PBEsol predicts that the band of the bend of SiH bonded to Ge (mixed with the bend of H bonded to two Si; one mode per cell) at the reacting site after the step SiH2Cl* → SiH* + HCl(g) (at two bonded surface atoms (Ge-SiH2Cl and Ge-H)) on H-terminated Si(110) (apart from the reaction site) (A_cell = 1.3 nm²) (remark: not checked against measurements; the product may have lower forms; rough, from few k-points) has a sum of the two in-plane components of the infrared intensity per cell of 16 km/mol.